With DFT (r2SCAN), we obtain for Ir on Al's site in Ti2AlC in P63/mmc a Bader charge of Ir of -2.60 e, a magnetic moment of Ir of 0 μB, a relaxation volume of -4.8 Å³, a shortest Ir-Ti distance of 2.84 Å and a shortest Ir-Al distance of 2.95 Å.